First-principles data

Formula & Space group & Method & Remark & Result & measured \\
\hline
Fe$_3$N (triiron nitride) & C222$_1$, No. 20 & r2SCAN & - & net magnetic moment 0.00 μB/atom & Fe3N (ε, P6322): saturation moment per atom = 1.5 μB \\
Ca$_5$Tb$_4$Ge$_{10}$ & Cmmm, No. 65 & r2SCAN & 4f moments left out & net magnetic moment 0.00 μB/atom & - \\
Zr$_2$Au$_2$N & R$\bar{3}$m, No. 166 & r2SCAN & - & formation energy -1.01 eV/atom & - \\
beryl-type Be$_3$Sc$_2$Si$_6$O$_{18}$ & - & PBEsol & - & shear modulus 66 GPa; Young's modulus 174 GPa & - \\